NiSe6Ta2, substitutional Bi on the Se site (Bi_{Se}) (site 2 of 3) in a sheet, 1 of 18 replaced by HSE06 -> electronic DOS in a window of about ±0.4 eV centered on the Fermi energy 0.150 states/eV per atom
Mg2RhSr (space group Cmcm, #63) by SOGGA -> ΔH_f -0.23 eV/atom
Ba2LaO6Ru (space group P-1, #2), substitutional Cl on the O site (Cl_{O}) (site 1 of 3), 1 of 24 replaced by r2SCAN (remark: not the ground state) -> total magnetization of the cell 11 μ_B, maximum site-projected spin moment 1.675 μ_B
TiAl3N4 (space group I4/mmm), (100) surface, 10.3 Å film by HSE03 -> electronic DOS in a window of about ±0.2 eV centered on the Fermi energy 0.224 states/eV per atom
Ag2Bi2O2SSe (space group P4mm, #99), substitutional Cl on the S site (Cl_{S}), 1 of 4 replaced by HSE06+D3(BJ) -> theoretical largest spacing between adjacent energy levels near the Fermi level 1.068 eV, theoretical energy gap between occupied and unoccupied states 0.000 eV
Ba4Cu8TeSe7 (space group Pm) by PBEsol -> theoretical density 6.769 g/cc, mean nearest-neighbour distance 2.589 Å, lattice constant a 9.467 Å, length of lattice vector b 4.183 Å, lattice constant c 10.77 Å, ∠(a, c) of the conventional cell 90.20 °
wolframite-type NiO4W, substitutional Ru on the Ni site (Ru_{Ni}), 1 of 4 replaced by r2SCAN (remark: not the ground state) -> ΔE_sub 1.76 eV
hexagonal C40 Si2Ti by AM05 -> electronic DOS in a window of about ±0.4 eV centered on the Fermi energy 0.431 states/eV per atom